{"compound": "rhombohedral Ti-Mo compound Ti2Mo5", "space_group": "R-3m", "method": "r2SCAN meta-GGA", "mean Bader effective charge Q_B of Ti [e]": 1.15, "mean Bader effective charge Q_B of Mo [e]": -0.46}
{"compound": "tetragonal calcium palladium gallium phosphide (Ca2Pd7GaP3)", "space_group": "I-4m2", "method": "r2SCAN meta-GGA", "mean Bader effective charge Q_B of Ca [e]": 1.44, "mean Bader effective charge Q_B of Pd [e]": -0.31, "mean Bader effective charge Q_B of Ga [e]": 0.63, "mean Bader effective charge Q_B of P [e]": -0.46}
{"compound": "tetragonal Pd-Ag-Au-Sn compound PdAgAuSn2", "space_group": "P4/nmm", "method": "r2SCAN meta-GGA", "mean Bader effective charge Q_B of Pd [e]": -0.55, "mean Bader effective charge Q_B of Ag [e]": 0.06, "mean Bader effective charge Q_B of Au [e]": -0.75, "mean Bader effective charge Q_B of Sn [e]": 0.62}
{"compound": "cubic scandium platinum arsenide (ScPtAs)", "space_group": "F-43m", "method": "r2SCAN meta-GGA", "mean Bader effective charge Q_B of Sc [e]": 1.66, "mean Bader effective charge Q_B of Pt [e]": -1.23, "mean Bader effective charge Q_B of As [e]": -0.43}
{"compound": "monoclinic barium tin phosphide (Ba3SnP3)", "space_group": "P21/c", "method": "r2SCAN+rVV10", "mean Bader effective charge Q_B of Ba [e]": 1.34, "mean Bader effective charge Q_B of Sn [e]": 0.58, "mean Bader effective charge Q_B of P [e]": -1.54}
{"compound": "Na4Y3InO8", "space_group": "R-3m", "method": "r2SCAN meta-GGA", "mean Bader effective charge Q_B of Na [e]": 0.86, "mean Bader effective charge Q_B of Y [e]": 2.16, "mean Bader effective charge Q_B of In [e]": 1.85, "mean Bader effective charge Q_B of O [e]": -1.47}
{"compound": "orthorhombic Mg-Pt-In compound Mg2Pt4In3", "space_group": "Cmce", "method": "r2SCAN meta-GGA", "mean Bader effective charge Q_B of Mg [e]": 1.60, "mean Bader effective charge Q_B of Pt [e]": -1.29, "mean Bader effective charge Q_B of In [e]": 0.65}
{"compound": "ScI2", "space_group": "P63mc", "method": "r2SCAN+rVV10", "mean Bader effective charge Q_B of Sc [e]": 1.53, "mean Bader effective charge Q_B of I [e]": -0.77}
{"compound": "Mg3MnO4", "space_group": "I4/mmm", "method": "r2SCAN+U", "mean Bader effective charge Q_B of Mg [e]": 1.75, "mean Bader effective charge Q_B of Mn [e]": 1.46, "mean Bader effective charge Q_B of O [e]": -1.68}
{"compound": "tetragonal Sr-La-Sn compound SrLa2Sn9", "space_group": "P4/mmm", "method": "r2SCAN meta-GGA", "mean Bader effective charge Q_B of Sr [e]": 1.28, "mean Bader effective charge Q_B of La [e]": 1.34, "mean Bader effective charge Q_B of Sn [e]": -0.44}
{"compound": "cubic strontium copper palladium oxide (SrCu3Pd4O12)", "space_group": "Im-3", "method": "r2SCAN+U", "mean Bader effective charge Q_B of Sr [e]": 1.63, "mean Bader effective charge Q_B of Cu [e]": 1.25, "mean Bader effective charge Q_B of Pd [e]": 1.51, "mean Bader effective charge Q_B of O [e]": -0.95}
{"compound": "Ca2Cu3Ga", "space_group": "P63/mmc", "method": "r2SCAN meta-GGA", "mean Bader effective charge Q_B of Ca [e]": 1.30, "mean Bader effective charge Q_B of Cu [e]": -0.63, "mean Bader effective charge Q_B of Ga [e]": -0.71}
{"compound": "NaCrSnSe4", "space_group": "Pm", "method": "r2SCAN+rVV10", "mean Bader effective charge Q_B of Na [e]": 0.87, "mean Bader effective charge Q_B of Cr [e]": 1.28, "mean Bader effective charge Q_B of Sn [e]": 1.40, "mean Bader effective charge Q_B of Se [e]": -0.89}
{"compound": "monoclinic lithium indium tantalum oxide (Li4InTaO6)", "space_group": "C2", "method": "r2SCAN meta-GGA", "mean Bader effective charge Q_B of Li [e]": 0.91, "mean Bader effective charge Q_B of In [e]": 1.92, "mean Bader effective charge Q_B of Ta [e]": 2.97, "mean Bader effective charge Q_B of O [e]": -1.42}
{"compound": "cubic cobalt tin boride (Co21Sn2B6)", "space_group": "Fm-3m", "method": "r2SCAN meta-GGA", "mean Bader effective charge Q_B of Co [e]": 0.08, "mean Bader effective charge Q_B of Sn [e]": 0.63, "mean Bader effective charge Q_B of B [e]": -0.51}
{"compound": "rhombohedral sodium indium plutonium bromide (Na2InPuBr6)", "space_group": "R3", "method": "r2SCAN+U", "mean Bader effective charge Q_B of Na [e]": 0.88, "mean Bader effective charge Q_B of In [e]": 0.76, "mean Bader effective charge Q_B of Pu [e]": 1.95, "mean Bader effective charge Q_B of Br [e]": -0.75}
{"compound": "tetragonal yttrium nickel iridium germanide (Y2NiIr4Ge3)", "space_group": "P-4m2", "method": "r2SCAN meta-GGA", "mean Bader effective charge Q_B of Y [e]": 1.84, "mean Bader effective charge Q_B of Ni [e]": 0.05, "mean Bader effective charge Q_B of Ir [e]": -1.16, "mean Bader effective charge Q_B of Ge [e]": 0.30}
{"compound": "Y3Mg4Pt4", "space_group": "Immm", "method": "r2SCAN meta-GGA", "mean Bader effective charge Q_B of Y [e]": 1.74, "mean Bader effective charge Q_B of Mg [e]": 1.49, "mean Bader effective charge Q_B of Pt [e]": -2.79}
{"compound": "Sc2Pd9Zn", "space_group": "P4/mmm", "method": "r2SCAN meta-GGA", "mean Bader effective charge Q_B of Sc [e]": 1.66, "mean Bader effective charge Q_B of Pd [e]": -0.43, "mean Bader effective charge Q_B of Zn [e]": 0.54}
{"compound": "monoclinic strontium lanthanum silver telluride (SrLaAgTe3)", "space_group": "C2/m", "method": "r2SCAN+rVV10", "mean Bader effective charge Q_B of Ag [e]": 0.12, "mean Bader effective charge Q_B of Sr [e]": 1.50, "mean Bader effective charge Q_B of La [e]": 1.73, "mean Bader effective charge Q_B of Te [e]": -1.11}
{"compound": "Na5AgCl6", "space_group": "C2/m", "method": "r2SCAN meta-GGA", "mean Bader effective charge Q_B of Na [e]": 0.88, "mean Bader effective charge Q_B of Ag [e]": 0.61, "mean Bader effective charge Q_B of Cl [e]": -0.84}
{"compound": "monoclinic rubidium neptunium zirconium selenide (Rb3Np2ZrSe6)", "space_group": "C2/m", "method": "r2SCAN+rVV10", "mean Bader effective charge Q_B of Rb [e]": 0.78, "mean Bader effective charge Q_B of Np [e]": 1.76, "mean Bader effective charge Q_B of Zr [e]": 1.87, "mean Bader effective charge Q_B of Se [e]": -1.29}
{"compound": "Y3PtGe2", "space_group": "Pnma", "method": "r2SCAN meta-GGA", "mean Bader effective charge Q_B of Y [e]": 1.63, "mean Bader effective charge Q_B of Pt [e]": -1.79, "mean Bader effective charge Q_B of Ge [e]": -1.55}
{"compound": "Sc6SeS5", "space_group": "C2/m", "method": "r2SCAN meta-GGA", "mean Bader effective charge Q_B of Sc [e]": 1.62, "mean Bader effective charge Q_B of Se [e]": -1.45, "mean Bader effective charge Q_B of S [e]": -1.65}
{"compound": "CrB-type YSi", "space_group": "Cmcm", "method": "r2SCAN meta-GGA", "mean Bader effective charge Q_B of Y [e]": 1.51, "mean Bader effective charge Q_B of Si [e]": -1.51}
{"compound": "orthorhombic gadolinium indium oxide (Gd3InO6)", "space_group": "Cmc21", "method": "r2SCAN meta-GGA", "mean Bader effective charge Q_B of Gd [e]": 2.15, "mean Bader effective charge Q_B of In [e]": 1.77, "mean Bader effective charge Q_B of O [e]": -1.37}
{"compound": "C12H16ClN5O2S", "space_group": "P-1", "method": "r2SCAN+rVV10", "mean Bader effective charge Q_B of C [e]": 0.32, "mean Bader effective charge Q_B of H [e]": 0.18, "mean Bader effective charge Q_B of O [e]": -1.27, "mean Bader effective charge Q_B of N [e]": -0.92, "mean Bader effective charge Q_B of S [e]": 1.26, "mean Bader effective charge Q_B of Cl [e]": -0.76}
{"compound": "monoclinic MgCl2·10H2O", "space_group": "C2/m", "method": "r2SCAN+rVV10", "mean Bader effective charge Q_B of Mg [e]": 1.78, "mean Bader effective charge Q_B of O [e]": -1.27, "mean Bader effective charge Q_B of H [e]": 0.62, "mean Bader effective charge Q_B of Cl [e]": -0.75}
{"compound": "tetragonal rubidium copper carbide (RbCuC2)", "space_group": "P42/mmc", "method": "r2SCAN meta-GGA", "mean Bader effective charge Q_B of Rb [e]": 0.84, "mean Bader effective charge Q_B of Cu [e]": 0.40, "mean Bader effective charge Q_B of C [e]": -0.62}
{"compound": "orthorhombic barium platinum aluminum oxide (Ba5Pt2AlO11)", "space_group": "Pnma", "method": "r2SCAN meta-GGA", "mean Bader effective charge Q_B of Ba [e]": 1.59, "mean Bader effective charge Q_B of Pt [e]": 1.60, "mean Bader effective charge Q_B of Al [e]": 2.54, "mean Bader effective charge Q_B of O [e]": -1.25}
{"compound": "Zr6FeS2", "space_group": "Pnnm", "method": "r2SCAN meta-GGA", "mean Bader effective charge Q_B of Zr [e]": 0.87, "mean Bader effective charge Q_B of Fe [e]": -1.99, "mean Bader effective charge Q_B of S [e]": -1.62}
{"compound": "orthorhombic Ta-Ni-Pt compound TaNi5Pt6", "space_group": "Cmmm", "method": "r2SCAN meta-GGA", "mean Bader effective charge Q_B of Ta [e]": 1.80, "mean Bader effective charge Q_B of Ni [e]": 0.32, "mean Bader effective charge Q_B of Pt [e]": -0.57}